Relaxed structures from a DFT study of Ta substituting for Al at the Σ3 (111)[1-10] symmetric tilt grain boundary in CsCl-type NiAl

They can include metastable forms and reference structures, such as a clean host or a free molecule. Learned potentials proposed many of the starting structures, and made any amorphous part.

A periodic cell (Al63Ni64Ta), relaxed in r2SCAN with the first 20 atoms held:
128
Lattice="8.0999 0 0 4.05 7.0148 0 0 0 27.1272" pbc="T T T"
Al 1.012 0.585 0
Al 5.062 0.585 0
Al 3.037 4.092 0
Al 7.087 4.092 0
Ni 5.062 2.923 1.181
Ni 9.112 2.923 1.181
Ni 7.087 6.43 1.181
Ni 11.137 6.43 1.181
Al 3.037 1.754 1.759
Al 7.087 1.754 1.759
Al 5.062 5.261 1.759
Al 9.112 5.261 1.759
Al 3.037 1.754 25.368
Al 7.087 1.754 25.368
Al 5.062 5.261 25.368
Al 9.112 5.261 25.368
Ni 5.062 2.923 25.946
Ni 9.112 2.923 25.946
Ni 7.087 6.43 25.946
Ni 11.137 6.43 25.946
Ni 1.012 0.585 2.584
Ni 5.063 0.585 2.576
Ni 3.038 4.093 2.576
Ni 7.088 4.093 2.576
Al 5.065 2.925 3.515
Al 9.115 2.926 3.519
Al 7.091 6.431 3.519
Al 11.139 6.431 3.519
Ni 3.042 1.757 4.279
Ni 7.09 1.757 4.279
Ni 5.066 5.263 4.279
Ni 9.116 5.264 4.286
Al 1.016 0.587 5.105
Al 5.067 0.586 5.101
Al 3.04 4.096 5.101
Al 7.093 4.096 5.101
Ni 5.068 2.926 5.952
Ni 9.117 2.929 5.969
Ni 7.095 6.432 5.969
Ni 11.14 6.432 5.97
Al 3.042 1.757 6.759
Al 7.092 1.757 6.759
Al 5.067 5.264 6.759
Al 9.118 5.264 6.777
Ni 1.018 0.588 7.571
Ni 5.067 0.588 7.569
Ni 3.042 4.095 7.57
Ni 7.092 4.095 7.57
Al 5.068 2.926 8.419
Al 9.118 2.928 8.436
Al 7.095 6.433 8.436
Al 11.142 6.433 8.436
Ni 3.04 1.756 9.228
Ni 7.097 1.756 9.229
Ni 5.069 5.269 9.228
Ni 9.119 5.265 9.289
Al 1.019 0.589 10.026
Al 5.07 0.598 10.02
Al 3.052 4.092 10.02
Al 7.087 4.092 10.019
Ni 5.072 2.929 10.946
Ni 9.122 2.948 10.963
Ni 7.114 6.427 10.963
Ni 11.131 6.427 10.962
Al 3.035 1.753 11.752
Al 7.109 1.752 11.752
Al 5.071 5.281 11.752
Al 9.122 5.267 11.808
Ni 1.023 0.591 12.369
Ni 5.072 0.618 12.377
Ni 3.07 4.085 12.377
Ni 7.074 4.085 12.376
Ta 5.072 2.929 13.563
Al 9.121 2.903 13.563
Al 7.075 6.448 13.563
Al 11.169 6.45 13.564
Ni 1.023 0.591 14.758
Ni 5.072 0.618 14.75
Ni 3.071 4.085 14.75
Ni 7.073 4.085 14.751
Al 9.122 5.267 15.319
Al 3.035 1.753 15.375
Al 7.109 1.752 15.375
Al 5.071 5.281 15.375
Ni 5.072 2.929 16.181
Ni 9.122 2.949 16.164
Ni 7.114 6.426 16.164
Ni 11.13 6.427 16.165
Al 1.019 0.589 17.101
Al 5.07 0.598 17.107
Al 3.052 4.092 17.107
Al 7.087 4.092 17.108
Ni 9.119 5.265 17.838
Ni 3.04 1.756 17.899
Ni 7.097 1.756 17.898
Ni 5.069 5.269 17.899
Al 5.068 2.927 18.708
Al 9.118 2.928 18.691
Al 7.095 6.433 18.691
Al 11.142 6.433 18.692
Ni 1.018 0.588 19.556
Ni 5.067 0.588 19.558
Ni 3.042 4.095 19.557
Ni 7.092 4.095 19.558
Al 3.042 1.757 20.368
Al 7.092 1.757 20.368
Al 5.067 5.265 20.368
Al 9.118 5.265 20.351
Ni 5.068 2.927 21.175
Ni 9.117 2.929 21.158
Ni 7.095 6.432 21.158
Ni 11.14 6.433 21.157
Al 1.016 0.587 22.022
Al 5.067 0.586 22.026
Al 3.04 4.096 22.026
Al 7.093 4.096 22.026
Ni 3.042 1.757 22.848
Ni 7.09 1.757 22.848
Ni 5.066 5.263 22.848
Ni 9.116 5.264 22.841
Al 5.065 2.925 23.612
Al 9.115 2.926 23.608
Al 7.091 6.431 23.608
Al 11.139 6.431 23.608
Ni 1.012 0.585 24.543
Ni 5.063 0.585 24.551
Ni 3.038 4.092 24.551
Ni 7.088 4.093 24.552

A periodic cell (Al63Ni64Ta), relaxed in r2SCAN with the first 20 atoms held:
128
Lattice="8.0999 0 0 4.05 7.0148 0 0 0 27.1272" pbc="T T T"
Al 1.012 0.585 0
Al 5.062 0.585 0
Al 3.037 4.092 0
Al 7.087 4.092 0
Ni 5.062 2.923 1.181
Ni 9.112 2.923 1.181
Ni 7.087 6.43 1.181
Ni 11.137 6.43 1.181
Al 3.037 1.754 1.759
Al 7.087 1.754 1.759
Al 5.062 5.261 1.759
Al 9.112 5.261 1.759
Al 3.037 1.754 25.368
Al 7.087 1.754 25.368
Al 5.062 5.261 25.368
Al 9.112 5.261 25.368
Ni 5.062 2.923 25.946
Ni 9.112 2.923 25.946
Ni 7.087 6.43 25.946
Ni 11.137 6.43 25.946
Ni 1.014 0.586 2.58
Ni 5.062 0.586 2.58
Ni 3.038 4.091 2.581
Ni 7.088 4.092 2.584
Al 5.065 2.925 3.523
Al 9.116 2.925 3.523
Al 7.09 6.433 3.523
Al 11.14 6.432 3.521
Ni 3.042 1.757 4.292
Ni 7.092 1.756 4.28
Ni 5.066 5.264 4.28
Ni 9.117 5.264 4.281
Al 1.018 0.588 5.109
Al 5.067 0.588 5.109
Al 3.042 4.095 5.109
Al 7.093 4.095 5.108
Ni 5.063 2.924 5.976
Ni 9.124 2.924 5.977
Ni 7.094 6.441 5.977
Ni 11.144 6.434 5.965
Al 3.043 1.757 6.792
Al 7.093 1.756 6.764
Al 5.067 5.265 6.764
Al 9.119 5.265 6.764
Ni 1.016 0.587 7.582
Ni 5.07 0.588 7.582
Ni 3.043 4.098 7.582
Ni 7.093 4.095 7.575
Al 5.062 2.923 8.45
Al 9.126 2.923 8.45
Al 7.094 6.442 8.45
Al 11.143 6.434 8.441
Ni 7.094 1.752 9.227
Ni 5.064 5.269 9.227
Ni 9.124 5.268 9.228
Ni 3.045 1.759 9.345
Al 1.018 0.588 10.039
Al 5.072 0.588 10.038
Al 3.044 4.099 10.038
Al 7.094 4.096 10.01
Ni 5.081 2.934 10.994
Ni 9.112 2.935 10.995
Ni 7.098 6.424 10.995
Ni 11.146 6.436 10.979
Al 7.097 1.763 11.754
Al 5.075 5.265 11.754
Al 9.118 5.265 11.754
Ta 3.048 1.76 11.963
Ni 0.974 0.563 12.398
Ni 5.121 0.56 12.398
Ni 7.096 4.097 12.361
Ni 3.046 4.155 12.398
Al 5.145 2.971 13.602
Al 9.05 2.971 13.601
Al 7.097 6.352 13.601
Al 11.149 6.437 13.598
Ni 1.044 0.603 14.743
Ni 5.053 0.603 14.742
Ni 3.048 4.075 14.743
Ni 7.098 4.099 14.759
Al 3.048 1.76 15.299
Al 7.098 1.753 15.356
Al 5.066 5.271 15.356
Al 9.129 5.271 15.356
Ni 11.148 6.437 16.13
Ni 5.074 2.93 16.169
Ni 9.122 2.93 16.167
Ni 7.098 6.436 16.168
Al 1.015 0.586 17.09
Al 5.077 0.586 17.09
Al 3.046 4.104 17.09
Al 7.096 4.097 17.105
Ni 3.045 1.758 17.842
Ni 7.095 1.765 17.88
Ni 5.075 5.262 17.88
Ni 9.115 5.263 17.879
Al 5.065 2.925 18.688
Al 9.123 2.925 18.688
Al 7.094 6.439 18.688
Al 11.144 6.435 18.678
Ni 1.014 0.586 19.544
Ni 5.071 0.586 19.544
Ni 3.043 4.099 19.544
Ni 7.093 4.096 19.552
Al 3.043 1.757 20.346
Al 7.093 1.756 20.357
Al 5.067 5.265 20.357
Al 9.119 5.265 20.357
Ni 5.068 2.926 21.155
Ni 9.118 2.927 21.154
Ni 7.093 6.434 21.154
Ni 11.143 6.434 21.158
Al 1.018 0.588 22.017
Al 5.065 0.588 22.017
Al 3.042 4.093 22.017
Al 7.092 4.095 22.021
Ni 3.041 1.756 22.843
Ni 7.091 1.755 22.841
Ni 5.066 5.264 22.841
Ni 9.117 5.264 22.84
Al 5.065 2.925 23.605
Al 9.115 2.925 23.605
Al 7.09 6.432 23.605
Al 11.14 6.432 23.606
Ni 1.012 0.585 24.546
Ni 5.063 0.585 24.546
Ni 3.038 4.093 24.546
Ni 7.088 4.092 24.547

A periodic cell (Al63Ni64Ta), relaxed in r2SCAN with the first 20 atoms held:
128
Lattice="8.0999 0 0 4.05 7.0148 0 0 0 27.1272" pbc="T T T"
Al 1.012 0.585 0
Al 5.062 0.585 0
Al 3.037 4.092 0
Al 7.087 4.092 0
Ni 5.062 2.923 1.181
Ni 9.112 2.923 1.181
Ni 7.087 6.43 1.181
Ni 11.137 6.43 1.181
Al 3.037 1.754 1.759
Al 7.087 1.754 1.759
Al 5.062 5.261 1.759
Al 9.112 5.261 1.759
Al 3.037 1.754 25.368
Al 7.087 1.754 25.368
Al 5.062 5.261 25.368
Al 9.112 5.261 25.368
Ni 5.062 2.923 25.946
Ni 9.112 2.923 25.946
Ni 7.087 6.43 25.946
Ni 11.137 6.43 25.946
Ni 1.013 0.585 2.572
Ni 5.062 0.585 2.582
Ni 3.038 4.092 2.582
Ni 7.088 4.092 2.581
Al 5.066 2.925 3.52
Al 9.115 2.923 3.517
Al 7.088 6.433 3.517
Al 11.143 6.434 3.517
Ni 3.043 1.757 4.286
Ni 7.091 1.757 4.286
Ni 5.067 5.263 4.286
Ni 9.117 5.264 4.275
Al 1.017 0.587 5.096
Al 5.067 0.583 5.109
Al 3.038 4.097 5.109
Al 7.096 4.097 5.108
Ni 5.069 2.927 5.966
Ni 9.119 2.927 5.959
Ni 7.094 6.433 5.959
Ni 11.142 6.433 5.958
Al 3.04 1.755 6.768
Al 7.095 1.755 6.767
Al 5.067 5.267 6.767
Al 9.118 5.264 6.78
Ni 1.017 0.588 7.58
Ni 5.068 0.597 7.577
Ni 3.05 4.09 7.577
Ni 7.085 4.091 7.577
Al 5.067 2.926 8.434
Al 9.118 2.959 8.432
Al 7.122 6.417 8.432
Al 11.115 6.417 8.431
Ni 3.053 1.762 9.252
Ni 7.086 1.764 9.251
Ni 5.07 5.255 9.251
Ni 9.119 5.265 9.293
Al 5.07 0.592 10.049
Al 3.048 4.095 10.049
Al 7.093 4.095 10.049
Ta 1.02 0.589 10.093
Ni 5.072 2.929 10.984
Ni 9.121 2.945 11.017
Ni 7.111 6.427 11.017
Ni 11.132 6.427 11.015
Al 3.071 1.773 11.832
Al 7.072 1.774 11.834
Al 5.072 5.238 11.833
Al 9.122 5.267 11.854
Ni 5.071 0.585 12.405
Ni 3.042 4.1 12.405
Ni 7.101 4.1 12.405
Ni 1.022 0.59 12.464
Al 5.071 2.928 13.577
Al 9.122 2.929 13.602
Al 7.097 6.436 13.602
Al 11.147 6.436 13.601
Ni 1.023 0.591 14.817
Ni 5.074 0.593 14.762
Ni 3.05 4.098 14.762
Ni 7.098 4.098 14.761
Al 3.049 1.761 15.338
Al 7.098 1.761 15.338
Al 5.074 5.267 15.338
Al 9.123 5.268 15.348
Ni 5.073 2.929 16.169
Ni 9.123 2.931 16.173
Ni 7.099 6.436 16.173
Ni 11.147 6.436 16.172
Al 1.021 0.59 17.132
Al 5.071 0.59 17.105
Al 3.046 4.097 17.105
Al 7.096 4.097 17.105
Ni 3.048 1.76 17.87
Ni 7.092 1.76 17.87
Ni 5.07 5.262 17.87
Ni 9.12 5.266 17.868
Al 5.069 2.927 18.693
Al 9.119 2.928 18.697
Al 7.095 6.434 18.697
Al 11.143 6.434 18.696
Ni 1.018 0.588 19.558
Ni 5.068 0.588 19.553
Ni 3.043 4.096 19.553
Ni 7.093 4.095 19.554
Al 3.043 1.757 20.359
Al 7.093 1.757 20.358
Al 5.068 5.265 20.358
Al 9.118 5.265 20.358
Ni 5.069 2.927 21.16
Ni 9.118 2.927 21.163
Ni 7.094 6.434 21.163
Ni 11.143 6.434 21.163
Al 1.017 0.588 22.024
Al 5.067 0.588 22.022
Al 3.042 4.095 22.022
Al 7.092 4.095 22.022
Ni 3.042 1.757 22.845
Ni 7.091 1.756 22.845
Ni 5.066 5.263 22.845
Ni 9.117 5.264 22.843
Al 5.065 2.925 23.608
Al 9.115 2.925 23.608
Al 7.09 6.432 23.608
Al 11.14 6.432 23.608
Ni 1.013 0.585 24.549
Ni 5.063 0.585 24.548
Ni 3.037 4.093 24.548
Ni 7.088 4.093 24.548

A slab (Al63Ni64Ta), relaxed in r2SCAN with the first 20 atoms held:
128
Lattice="8.0999 0 0 4.05 7.0148 0 0 0 38.69" pbc="T T F"
Al 3.035 1.76 18.097
Al 7.085 1.76 18.097
Al 5.06 5.267 18.097
Al 9.11 5.267 18.097
Ni 5.06 2.929 18.69
Ni 9.11 2.929 18.69
Ni 7.085 6.436 18.69
Ni 11.135 6.436 18.69
Al 1.01 0.59 19.867
Al 5.06 0.59 19.867
Al 3.035 4.098 19.867
Al 7.085 4.098 19.867
Ni 5.06 2.929 21.057
Ni 9.11 2.929 21.057
Ni 7.085 6.436 21.057
Ni 11.135 6.436 21.057
Al 3.035 1.76 21.625
Al 7.085 1.76 21.625
Al 5.06 5.267 21.625
Al 9.11 5.267 21.625
Al 5.159 2.984 6.498
Al 9.003 2.984 6.498
Al 7.081 6.311 6.497
Al 11.131 6.426 6.454
Ni 0.967 0.565 7.298
Ni 5.094 0.565 7.298
Ni 3.031 4.134 7.299
Ni 7.08 4.092 7.422
Ta 3.031 1.753 7.851
Al 7.081 1.749 8.097
Al 5.051 5.264 8.097
Al 9.111 5.264 8.097
Ni 11.131 6.431 8.881
Ni 5.068 2.928 8.953
Ni 9.094 2.928 8.952
Ni 7.081 6.416 8.95
Al 0.994 0.578 9.76
Al 5.069 0.578 9.76
Al 3.031 4.107 9.76
Al 7.081 4.093 9.828
Ni 3.031 1.754 10.481
Ni 7.081 1.748 10.641
Ni 5.051 5.265 10.64
Ni 9.111 5.265 10.64
Al 5.045 2.918 11.418
Al 9.118 2.918 11.418
Al 7.082 6.445 11.418
Al 11.132 6.431 11.404
Ni 1 0.583 12.26
Ni 5.064 0.583 12.26
Ni 3.032 4.103 12.261
Ni 7.082 4.095 12.291
Al 3.032 1.757 13.059
Al 7.082 1.753 13.098
Al 5.054 5.266 13.098
Al 9.111 5.266 13.098
Ni 5.053 2.922 13.877
Ni 9.112 2.923 13.877
Ni 7.082 6.438 13.878
Ni 11.132 6.432 13.896
Al 1.011 0.589 14.746
Al 5.056 0.589 14.746
Al 3.033 4.092 14.746
Al 7.083 4.095 14.756
Ni 3.033 1.756 15.564
Ni 7.083 1.754 15.576
Ni 5.055 5.266 15.577
Ni 9.112 5.266 15.577
Al 5.057 2.926 16.339
Al 9.11 2.926 16.339
Al 7.084 6.436 16.339
Al 11.134 6.434 16.342
Ni 1.01 0.59 17.28
Ni 5.059 0.59 17.28
Ni 3.035 4.097 17.28
Ni 7.085 4.098 17.277
Ni 1.01 0.59 22.462
Ni 5.06 0.59 22.462
Ni 3.035 4.097 22.462
Ni 7.085 4.097 22.462
Al 5.06 2.926 23.397
Al 9.11 2.926 23.397
Al 7.085 6.434 23.397
Al 11.135 6.434 23.397
Ni 3.035 1.756 24.157
Ni 7.085 1.756 24.158
Ni 5.06 5.263 24.157
Ni 9.11 5.263 24.157
Al 1.01 0.587 24.991
Al 5.06 0.587 24.991
Al 3.035 4.094 24.991
Al 7.085 4.094 24.991
Ni 5.06 2.925 25.845
Ni 9.11 2.925 25.845
Ni 7.085 6.433 25.845
Ni 11.135 6.433 25.846
Al 3.035 1.755 26.654
Al 7.085 1.755 26.654
Al 5.06 5.262 26.654
Al 9.11 5.262 26.654
Ni 1.01 0.585 27.467
Ni 5.06 0.585 27.467
Ni 3.035 4.093 27.467
Ni 7.085 4.093 27.467
Al 5.06 2.924 28.331
Al 9.11 2.924 28.331
Al 7.085 6.432 28.331
Al 11.135 6.432 28.331
Ni 3.035 1.754 29.137
Ni 7.085 1.754 29.136
Ni 5.06 5.262 29.136
Ni 9.11 5.262 29.136
Al 1.01 0.586 29.916
Al 5.06 0.586 29.916
Al 3.035 4.093 29.916
Al 7.085 4.093 29.916
Ni 5.06 2.923 30.858
Ni 9.11 2.923 30.858
Ni 7.085 6.43 30.858
Ni 11.135 6.43 30.858
Al 3.035 1.754 31.673
Al 7.085 1.754 31.673
Al 5.06 5.261 31.673
Al 9.11 5.261 31.673
Ni 1.01 0.585 32.184
Ni 5.06 0.585 32.184
Ni 3.035 4.092 32.184
Ni 7.085 4.092 32.184

A slab (Al63Ni64Ta), relaxed in r2SCAN with the first 20 atoms held:
128
Lattice="8.0999 0 0 4.05 7.0148 0 0 0 38.69" pbc="T T F"
Al 3.035 1.76 18.097
Al 7.085 1.76 18.097
Al 5.06 5.267 18.097
Al 9.11 5.267 18.097
Ni 5.06 2.929 18.69
Ni 9.11 2.929 18.69
Ni 7.085 6.436 18.69
Ni 11.135 6.436 18.69
Al 1.01 0.59 19.867
Al 5.06 0.59 19.867
Al 3.035 4.098 19.867
Al 7.085 4.098 19.867
Ni 5.06 2.929 21.057
Ni 9.11 2.929 21.057
Ni 7.085 6.436 21.057
Ni 11.135 6.436 21.057
Al 3.035 1.76 21.625
Al 7.085 1.76 21.625
Al 5.06 5.267 21.625
Al 9.11 5.267 21.625
Al 5.063 2.927 6.523
Al 9.113 2.927 6.523
Al 7.088 6.434 6.523
Al 11.139 6.434 6.523
Ni 1.013 0.585 7.367
Ni 5.063 0.585 7.367
Ni 3.038 4.093 7.367
Ni 7.088 4.093 7.367
Al 3.038 1.755 8.04
Al 7.088 1.755 8.04
Al 5.064 5.262 8.04
Al 9.113 5.262 8.04
Ni 5.063 2.924 8.956
Ni 9.113 2.924 8.955
Ni 7.088 6.431 8.955
Ni 11.138 6.431 8.955
Al 1.013 0.587 9.781
Al 5.063 0.587 9.781
Al 3.038 4.094 9.781
Al 7.088 4.094 9.781
Ni 3.038 1.757 10.591
Ni 7.088 1.757 10.591
Ni 5.063 5.264 10.591
Ni 9.113 5.264 10.591
Al 5.063 2.926 11.422
Al 9.113 2.926 11.422
Al 7.088 6.433 11.422
Al 11.138 6.433 11.422
Ni 1.013 0.59 12.269
Ni 5.063 0.59 12.27
Ni 3.038 4.098 12.27
Ni 7.088 4.098 12.27
Al 3.037 1.758 13.083
Al 7.087 1.758 13.083
Al 5.062 5.265 13.083
Al 9.112 5.265 13.083
Ni 5.062 2.926 13.885
Ni 9.112 2.926 13.886
Ni 7.087 6.433 13.886
Ni 11.137 6.433 13.886
Al 1.011 0.589 14.75
Al 5.061 0.589 14.75
Al 3.036 4.096 14.75
Al 7.086 4.096 14.75
Ni 3.036 1.758 15.567
Ni 7.086 1.758 15.567
Ni 5.061 5.265 15.568
Ni 9.111 5.265 15.568
Al 5.061 2.927 16.341
Al 9.111 2.927 16.341
Al 7.086 6.435 16.341
Al 11.136 6.435 16.341
Ni 1.01 0.59 17.282
Ni 5.06 0.59 17.281
Ni 3.035 4.098 17.281
Ni 7.086 4.098 17.281
Ni 1.01 0.589 22.455
Ni 5.06 0.589 22.461
Ni 3.034 4.098 22.461
Ni 7.086 4.098 22.461
Al 5.06 2.926 23.398
Al 9.11 2.923 23.398
Al 7.082 6.436 23.397
Al 11.138 6.436 23.397
Ni 9.11 5.264 24.145
Ni 3.033 1.755 24.161
Ni 7.087 1.755 24.161
Ni 5.06 5.265 24.161
Al 1.01 0.588 24.994
Al 5.06 0.585 24.988
Al 3.032 4.096 24.989
Al 7.088 4.096 24.989
Ni 5.06 2.925 25.844
Ni 9.11 2.929 25.845
Ni 7.088 6.431 25.845
Ni 11.133 6.431 25.845
Al 3.031 1.754 26.653
Al 7.089 1.754 26.653
Al 5.06 5.268 26.653
Al 9.11 5.263 26.664
Ni 1.01 0.586 27.504
Ni 5.06 0.59 27.458
Ni 3.039 4.092 27.458
Ni 7.081 4.092 27.458
Al 5.06 2.926 28.321
Al 9.11 2.95 28.333
Al 7.106 6.421 28.334
Al 11.114 6.421 28.334
Ni 3.043 1.76 29.14
Ni 7.077 1.76 29.14
Ni 5.06 5.254 29.14
Ni 9.11 5.264 29.166
Al 5.06 0.585 29.926
Al 3.034 4.095 29.925
Al 7.087 4.095 29.925
Ta 1.01 0.587 30.063
Ni 5.06 2.924 30.859
Ni 9.11 2.96 30.92
Ni 7.115 6.415 30.921
Ni 11.105 6.415 30.921
Al 3.062 1.771 31.705
Al 7.059 1.771 31.705
Al 5.06 5.233 31.706
Al 9.11 5.263 31.752
Ni 5.06 0.594 32.21
Ni 3.041 4.091 32.209
Ni 7.079 4.091 32.209
Ni 1.01 0.588 32.344

A slab (Al63Ni64Ta), relaxed in r2SCAN with the first 20 atoms held:
128
Lattice="8.0999 0 0 4.05 7.0148 0 0 0 38.69" pbc="T T F"
Al 3.035 1.76 18.097
Al 7.085 1.76 18.097
Al 5.06 5.267 18.097
Al 9.11 5.267 18.097
Ni 5.06 2.929 18.69
Ni 9.11 2.929 18.69
Ni 7.085 6.436 18.69
Ni 11.135 6.436 18.69
Al 1.01 0.59 19.867
Al 5.06 0.59 19.867
Al 3.035 4.098 19.867
Al 7.085 4.098 19.867
Ni 5.06 2.929 21.057
Ni 9.11 2.929 21.057
Ni 7.085 6.436 21.057
Ni 11.135 6.436 21.057
Al 3.035 1.76 21.625
Al 7.085 1.76 21.625
Al 5.06 5.267 21.625
Al 9.11 5.267 21.625
Al 5.058 2.924 6.522
Al 9.108 2.924 6.522
Al 7.083 6.432 6.522
Al 11.133 6.432 6.522
Ni 1.008 0.583 7.366
Ni 5.058 0.583 7.366
Ni 3.033 4.09 7.366
Ni 7.083 4.09 7.366
Al 3.033 1.753 8.04
Al 7.083 1.753 8.04
Al 5.058 5.26 8.04
Al 9.108 5.26 8.04
Ni 5.058 2.921 8.955
Ni 9.108 2.921 8.955
Ni 7.083 6.429 8.955
Ni 11.133 6.429 8.955
Al 1.008 0.585 9.781
Al 5.059 0.585 9.781
Al 3.034 4.092 9.781
Al 7.083 4.092 9.781
Ni 3.034 1.755 10.59
Ni 7.084 1.755 10.591
Ni 5.059 5.262 10.59
Ni 9.109 5.262 10.59
Al 5.059 2.924 11.422
Al 9.109 2.924 11.422
Al 7.084 6.431 11.421
Al 11.134 6.431 11.422
Ni 1.009 0.588 12.269
Ni 5.059 0.588 12.269
Ni 3.034 4.096 12.269
Ni 7.084 4.096 12.269
Al 3.034 1.756 13.082
Al 7.084 1.756 13.082
Al 5.059 5.264 13.082
Al 9.109 5.264 13.082
Ni 5.059 2.924 13.886
Ni 9.109 2.924 13.886
Ni 7.084 6.432 13.885
Ni 11.134 6.432 13.886
Al 1.009 0.588 14.749
Al 5.059 0.588 14.749
Al 3.034 4.095 14.749
Al 7.084 4.095 14.749
Ni 3.034 1.757 15.569
Ni 7.084 1.757 15.567
Ni 5.059 5.264 15.568
Ni 9.109 5.264 15.568
Al 5.06 2.927 16.341
Al 9.109 2.927 16.341
Al 7.084 6.434 16.341
Al 11.134 6.434 16.341
Ni 1.01 0.59 17.281
Ni 5.06 0.59 17.281
Ni 3.035 4.097 17.281
Ni 7.085 4.098 17.281
Ni 1.012 0.591 22.46
Ni 5.058 0.591 22.459
Ni 3.035 4.095 22.46
Ni 7.085 4.097 22.461
Al 5.062 2.928 23.399
Al 9.108 2.928 23.399
Al 7.085 6.432 23.399
Al 11.135 6.434 23.395
Ni 3.035 1.756 24.145
Ni 7.085 1.758 24.159
Ni 5.061 5.264 24.159
Ni 9.109 5.264 24.159
Al 1.012 0.59 24.987
Al 5.058 0.59 24.987
Al 3.035 4.093 24.988
Al 7.085 4.096 24.994
Ni 11.135 6.435 25.836
Ni 5.059 2.926 25.853
Ni 9.111 2.926 25.853
Ni 7.085 6.437 25.854
Al 7.085 1.756 26.649
Al 5.058 5.266 26.649
Al 9.112 5.266 26.649
Al 3.035 1.758 26.659
Ni 1.012 0.59 27.46
Ni 5.058 0.59 27.46
Ni 3.035 4.094 27.461
Ni 7.085 4.097 27.482
Al 5.051 2.922 28.339
Al 9.119 2.922 28.339
Al 7.085 6.445 28.339
Al 11.135 6.435 28.318
Ni 7.085 1.762 29.118
Ni 5.064 5.263 29.12
Ni 9.106 5.263 29.119
Ni 3.035 1.758 29.225
Al 0.996 0.581 29.921
Al 5.074 0.581 29.921
Al 3.035 4.113 29.921
Al 7.085 4.096 29.906
Ni 11.135 6.433 30.811
Ni 5.067 2.931 30.902
Ni 9.103 2.931 30.902
Ni 7.085 6.426 30.901
Al 7.085 1.766 31.659
Al 5.067 5.261 31.66
Al 9.103 5.261 31.66
Ta 3.035 1.758 31.757
Ni 0.963 0.562 32.23
Ni 5.107 0.562 32.23
Ni 7.085 4.096 32.184
Ni 3.035 4.15 32.231

A slab (Al63Ni64Ta), relaxed in r2SCAN with the first 20 atoms held:
128
Lattice="8.0999 0 0 4.05 7.0148 0 0 0 38.69" pbc="T T F"
Al 3.035 1.76 18.097
Al 7.085 1.76 18.097
Al 5.06 5.267 18.097
Al 9.11 5.267 18.097
Ni 5.06 2.929 18.69
Ni 9.11 2.929 18.69
Ni 7.085 6.436 18.69
Ni 11.135 6.436 18.69
Al 1.01 0.59 19.867
Al 5.06 0.59 19.867
Al 3.035 4.098 19.867
Al 7.085 4.098 19.867
Ni 5.06 2.929 21.057
Ni 9.11 2.929 21.057
Ni 7.085 6.436 21.057
Ni 11.135 6.436 21.057
Al 3.035 1.76 21.625
Al 7.085 1.76 21.625
Al 5.06 5.267 21.625
Al 9.11 5.267 21.625
Ta 5.063 2.928 6.387
Al 9.112 2.936 6.53
Al 7.095 6.43 6.53
Al 11.131 6.431 6.53
Ni 5.063 0.645 7.295
Ni 3.086 4.068 7.296
Ni 7.039 4.068 7.295
Ni 1.013 0.589 7.36
Al 3.01 1.742 8.068
Al 7.115 1.742 8.069
Al 5.062 5.297 8.07
Al 9.112 5.266 8.052
Ni 5.062 2.926 8.795
Ni 9.112 2.943 8.97
Ni 7.102 6.424 8.971
Ni 11.122 6.424 8.971
Al 1.012 0.589 9.784
Al 5.062 0.603 9.769
Al 3.049 4.088 9.769
Al 7.075 4.088 9.769
Ni 3.032 1.755 10.615
Ni 7.092 1.755 10.615
Ni 5.062 5.272 10.616
Ni 9.112 5.266 10.582
Al 5.062 2.928 11.399
Al 9.112 2.927 11.424
Al 7.086 6.435 11.425
Al 11.138 6.435 11.425
Ni 1.012 0.59 12.283
Ni 5.062 0.598 12.258
Ni 3.044 4.093 12.258
Ni 7.08 4.093 12.258
Al 3.039 1.761 13.09
Al 7.084 1.761 13.09
Al 5.062 5.263 13.09
Al 9.111 5.266 13.079
Ni 5.061 2.927 13.891
Ni 9.111 2.926 13.88
Ni 7.086 6.435 13.88
Ni 11.136 6.435 13.88
Al 5.061 0.587 14.746
Al 3.034 4.098 14.746
Al 7.088 4.098 14.746
Al 1.011 0.589 14.752
Ni 3.038 1.759 15.573
Ni 7.083 1.759 15.573
Ni 5.061 5.263 15.572
Ni 9.111 5.266 15.568
Al 5.061 2.927 16.342
Al 9.11 2.929 16.34
Al 7.087 6.434 16.34
Al 11.134 6.434 16.34
Ni 1.01 0.59 17.276
Ni 5.06 0.591 17.281
Ni 3.035 4.097 17.28
Ni 7.085 4.097 17.28
Ni 1.01 0.59 22.462
Ni 5.06 0.59 22.461
Ni 3.035 4.097 22.462
Ni 7.085 4.097 22.462
Al 5.06 2.927 23.397
Al 9.11 2.926 23.398
Al 7.085 6.434 23.398
Al 11.135 6.434 23.398
Ni 3.035 1.756 24.157
Ni 7.085 1.756 24.157
Ni 5.06 5.264 24.157
Ni 9.11 5.264 24.157
Al 1.01 0.587 24.991
Al 5.06 0.587 24.991
Al 3.035 4.094 24.991
Al 7.085 4.094 24.991
Ni 5.06 2.926 25.845
Ni 9.11 2.926 25.846
Ni 7.085 6.433 25.846
Ni 11.135 6.433 25.845
Al 3.035 1.755 26.654
Al 7.085 1.755 26.654
Al 5.06 5.263 26.654
Al 9.11 5.263 26.654
Ni 1.01 0.586 27.468
Ni 5.06 0.586 27.468
Ni 3.035 4.093 27.468
Ni 7.085 4.093 27.468
Al 5.06 2.925 28.331
Al 9.11 2.925 28.331
Al 7.085 6.432 28.331
Al 11.135 6.432 28.331
Ni 3.035 1.755 29.137
Ni 7.085 1.755 29.137
Ni 5.06 5.262 29.137
Ni 9.11 5.263 29.137
Al 1.01 0.586 29.917
Al 5.06 0.586 29.917
Al 3.035 4.094 29.917
Al 7.085 4.094 29.917
Ni 5.06 2.924 30.858
Ni 9.109 2.924 30.858
Ni 7.085 6.431 30.858
Ni 11.135 6.431 30.858
Al 3.035 1.755 31.673
Al 7.084 1.755 31.673
Al 5.06 5.262 31.673
Al 9.11 5.262 31.673
Ni 1.01 0.586 32.184
Ni 5.06 0.586 32.184
Ni 3.035 4.093 32.184
Ni 7.085 4.093 32.184
